First-principles data

When Cu substituting for Al at the Σ9 (221)[1-10] symmetric tilt grain boundary in CsCl-type NiAl (solute concentration at the boundary of 1 atom/0.74 nm²) is calculated with RPBE (remark: not checked against measurements), the segregation energy at the most stable site, relative to a substitutional site in bulk NiAl (negative = favorable segregation) is -0.11 eV.